{"compound": "amorphous InGaZnO4 (a-InGaZnO4)", "system": "In atom (neighbours O at 2.12, 2.13, 2.16, 2.21, 2.33 and 2.52 Å; nearest metal Zn at 3.05 Å), undefected host, quenched structure no. 6", "method": "HSE06 ΔSCF on r2SCAN geometries", "remark": "not checked against measurements; a learned potential made the glass", "In 3d core-level binding energy shift relative to the In average in the defect-free film [eV]": 0.33}
{"compound": "silicon (100)-(2×1) with a single hydrogen on each dimer atom", "system": "etch step (*Si)SiCl3 → *SiCl + SiCl2(g) (SiCl2 leaving; once the site has reacted with 2 HCl), 1.18 nm² slab cell", "method": "transition-state theory on r2SCAN+rVV10", "remark": "this method missed its lab check on barriers; the products lie above the transition state", "base-10 logarithm of the rate constant over the barrier, in s⁻¹, at 25 °C": -15.0, "base-10 logarithm of the rate constant over the barrier, in s⁻¹, at 250 °C": -2.7, "base-10 logarithm of the rate constant over the barrier, in s⁻¹, at 600 °C": 3.8}
{"compound": "hexagonal 2H-WS2 (P63/mmc) with W sites 4.17% occupied by V (7.7×10²⁰ dopants/cm³)", "system": "periodically doped bulk layered solid, neutral dopants, cell held at the pristine r2SCAN+rVV10 size and shape, no spin-orbit interaction", "method": "LAK on r2SCAN+rVV10 geometries", "remark": "not checked against measurements", "EF depth below EV (undoped host in the RBA, same hole density p) [eV]": 0.437, "Fermi-level density of states N(EF) for the same number of holes in rigid host bands [per eV per cm³]": 3e+21}
{"compound": "aqueous-phase reaction between H2O2 and Ti(OH)3(NH2) forming NH3 and Ti(OH)3(OOH)", "system": "purely implicit solvation in pure water, undissociated molecules at 1 M", "method": "r2SCAN-D4/SMD//B3LYP-D4", "remark": "checked against only a few measurements", "ΔG of reaction (25 °C) [kJ mol⁻¹]": -28.0}